Calculated properties

Zr₄W in I4/m
functional: r²SCAN+rVV10
volume: 21 Å³ per atom

W₈Hg in I4/mmm
functional: HSE12s
volume: 16 Å³ per atom